First-principles data

Compound; Space group; System; Functional; Remark; Result
MgO; Fm-3m; F on O's site next to Ti on Mg's site, charge +1, spin 1, about C4v symmetry, nucleus: Ti with 5 O at 2.13 to 2.16 Å and 1 F at 2.24 Å, part of the defect and with the most spin; PBEsol on HSE06 geometries; "transition-metal guests' couplings missed their lab check; much of the isotropic part may be the PAW potential's error; the orbital term is left out, and may be large"; isotropic HFCC of titanium-47 31.8 MHz
water-only wet step that hydrolyses the Si-O bond of SiH(CH3)2-OSiH3 (silylated oxide or low-k film cluster model); -; 3 additional explicit water molecules, pure water, direct pathway without an adduct; ωB97M-V/SMD//B3LYP-D4; "this method missed its lab check; the change with temperature is unreliable"; "Gibbs free energy barrier at 80 °C (largest rise from the reactants or any preceding minimum) 130.9 kJ/mol; log10 of the Eyring rate constant per bond (s⁻¹) in pure water at 80 °C -6.5; Gibbs free energy barrier at 160 °C (largest rise from the reactants or any preceding minimum) 145.7 kJ/mol; log10 of the Eyring rate constant per bond (s⁻¹) in pure water at 160 °C -4.6"
pristine Co(0001); -; "C atom (bonded to 3 H and C; one of 2 alike) of intact adsorbed acetone, adsorbed at an areal density of 1.19/nm²"; r2SCAN on r2SCAN+rVV10 geometries; -; "ground-state q_Bader(C) 0.02 e; QTAIM charge of C in the presence of the core hole, including the hole's charge -1.11 e; screening electrons gained by the adsorbate with the core hole (Bader count, which overstates charge transfer) 0.60"
oxidative attack of H2SO5 on the Si–Ge bond of the SiH(OH)2–GeH3 cluster model of SiGe in water; -; stepwise oxidation mechanism, with 3 additional explicit waters, etchant as a preformed complex at 1 M; ωB97M-V/SMD//B3LYP-D4; "this method missed its lab check; in ωB97M-V/SMD it lies below a neighboring minimum, so is no barrier from that side"; Gibbs free energy of the second transition state (H transfer) relative to the separated reactants at 25 °C 40.1 kJ/mol
the reaction Mo((CH3)3CN)2(N(CH3)2)2* → Mo((CH3)3CN)(N(CH3)2)2* + (CH3)3CN* on Mo(321) precovered with 9.0 NH per nm²; -; 1.67 nm² cell; rev-vdW-DF2; "this method missed its lab check on clean surfaces' barriers; the barrier may be far too high, as the path may not begin at the reactant's lowest pose; the layer rearranges into a higher form than its reference, and a lower one may exist; the search may have missed a lower arrangement of the layer; DFT didn't follow the whole path; the clean surface's value is doubtful"; ΔETS relative to the clean surface (gas-phase reference for both) 4.83 eV
the reaction Al(CH3CH(CH2)CH3)3* → Al(CH3CH(CH2)CH3)2* + CH3CH(CH2)CH3* on Al/Sc-terminated Al3Sc(111) precovered with 2.5 CH3CH(CH2)CH3 per nm²; -; 2.03 nm² cell; harmonic transition-state theory on r2SCAN+rVV10//rev-vdW-DF2; "the same calculation in rev-vdW-DF2 missed its lab check on clean surfaces' barriers; any barrier to entering the layer is left out; may be too fast, as any rise to the separated fragments isn't counted"; log10 of the unblocked reaction probability per gas-surface encounter at 300 °C (no blocking by the layer) -0.6
cleavage of CH4* into CH3* and H* on Ir(211) with 8.2 CH3 per nm² preadsorbed; -; surface cell area 1.09 nm²; harmonic transition-state theory on RPBE//rev-vdW-DF2; the barrier may be too high, as the path starts above the reactants' lowest state; "log10(kf/s⁻¹) at 200 °C -11.9; log10(kf/s⁻¹) at 300 °C -8.2; log10(kf/s⁻¹) at 400 °C -5.6; log10 kb (s⁻¹ per site, unit coverages) at 300 °C 9.0; log10 of the unblocked reaction probability per gas-surface encounter at 300 °C (no blocking by the layer) -21.4"
pristine Ti(0001); -; "Cl atom (bonded to 3 Ti of the surface; one of 2 alike) of reacted HfCl4 (split into Cl2Hf (on Ti) and 2 × Cl (on Ti)), adsorbed at an areal density of 0.84/nm²"; r2SCAN on r2SCAN+rVV10 geometries; other products may be lower; "ground-state q_Bader(Cl) -0.78 e; QTAIM charge of Cl in the presence of the core hole, including the hole's charge -0.17 e; screening electrons gained by the adsorbate with the core hole (Bader count, which overstates charge transfer) 0.46"
α-cristobalite SiO2(101) slab with 4.9 single Si–OH groups per square nanometer of surface; -; "reaction O-Zr(C5H5)(NMe2)2* + H2 → O-ZrH(C5H5)(NMe2)* + HNMe2 (co-reactant's ligand exchange; following O-H* + ZrCp(NMe2)3 → O-Zr(C5H5)(NMe2)2* + HNMe2; the grafted Zr is bonded to one O of the surface), 1.63 nm² supercell"; r2SCAN+rVV10; other bonds change too; reaction zero-point energy change ΔZPE (infinitely separated reactants to infinitely separated products) 0.20 eV
clean anatase-TiO2(101) slab; -; "surface O atom (bonded to 2 Ti, and to Si of the adsorbate; 0.1 Å above the adsorbate-free surface's top heavy atom) beside reacted SiH2Cl2 (split into ClH2Si (on O and Ti) and Cl (on Ti)), adsorbed at an areal density of 0.86/nm²"; PBEsol ΔSCF on r2SCAN+rVV10 geometries; "its lab check passed, but had no case like this; other products may be lower"; "O 1s BE (vs. E_vac of the adsorbate-free surface, one-point calibration to experiment) 536.67 eV; ΔBE(O 1s) vs. the substrate peak 1.00 eV"
the gas-phase dissociative electron attachment e⁻ + CoI(CO)3 → CoI(CO)2⁻ + CO; -; -; CCSD(T)//ωB97X-D3(BJ); "not checked against measurements; some of this molecule's thresholds have a large triples correction; a ground state's spin is unsure"; minimum energy thermochemically required for the reaction at 0 K -1.03 eV
EtCOOH adsorbed on Si(111), with one H on each top Si atom; -; molecular adsorption, coverage 0.87 nm⁻²; r2SCAN+rVV10; -; min. nonbonded d(H···H), adsorbate-surface 1.97 Å
the reaction W(C6H6)* → W* + C6H6* on W(110); -; -; RPBE//rev-vdW-DF2; "this method puts whole depositions too far uphill; an adsorbate's ring lies on the surface, and has nearly left its metal"; ΔE of reaction with adsorbates at infinite separation -0.19 eV
a-InGaZnO4 (cooling rate 3 K/ps); -; "In atom (neighbours O at 2.19, 2.20, 2.20, 2.29 and 2.63 Å; H at 1.76 Å; nearest metal Zn at 3.03 Å; 1.76 Å from the defect) at an O vacancy holding two H (charge 0; as two H on metals; the missing O was bonded to 2 In and 2 Zn; nearest metals In at 2.0 Å, Zn at 2.0 Å, Zn at 2.2 Å, In at 2.7 Å and Ga at 3.3 Å)"; HSE06 on r2SCAN geometries; "such values missed their lab check, which had only other elements; a learned potential made the glass"; "indium-115 quadrupolar coupling C_Q -343 MHz; electric field gradient asymmetry parameter 0.39"
reaction Cu(hfac)(vtms)* → Cu(CF3C(O)CC(CF3)O)(vtms)* + H* on Al-terminated θ-CuAl2(001) precovered with 1.6 CH3CH(CH2)CH3 per nm²; -; 1.83 nm² cell, hfac: hexafluoroacetylacetonate, vtms: vinyltrimethylsilane, SiC5H12; harmonic transition-state theory on optB88-vdW//rev-vdW-DF2; "the same calculation in rev-vdW-DF2 missed its lab check on clean surfaces' barriers; the layer has a lower arrangement that the search missed; may be too fast, as any rise to the separated fragments isn't counted"; "log10(kf/s⁻¹) at 200 °C -10.8; log10(kf/s⁻¹) at 300 °C -6.6; log10(kf/s⁻¹) at 400 °C -3.6; log10 of the unblocked reaction probability per gas-surface encounter at 300 °C (no blocking by the layer) 0.0"
[Rh(NH3)6]³⁺ dissolved in water; -; octahedral, S = 0; B3LYP-D4/C-PCM with no outer waters; -; "N–H bond length for the most positively charged H 1.025 Å; zero-point energy (ZPE) 628.4 kJ/mol; harmonic wavenumber of the Rh–ligand breathing mode (symmetric stretch) 492 cm-1; rhodium coordination number (CN) 6"